Simulation summary

crystal & symmetry & case & functional & result & experiment \\
\hline
Th3Pd4Cu4 & Immm & (011) surface & r²SCAN & non-dissociative CH$_{4}$ adsorption energy with the r2SCAN functional -0.21 eV & - \\
GdSBr & Pmmn & - & r²SCAN+rVV10 & ρ 5.02 g cm⁻³; formation energy with respect to competing phases 27 meV/atom; atomization energy per atom 5.20 eV atom⁻¹ & GdSBr (monoclinic, P21/c): density = 5.62 g/cm³ (X-ray density) \\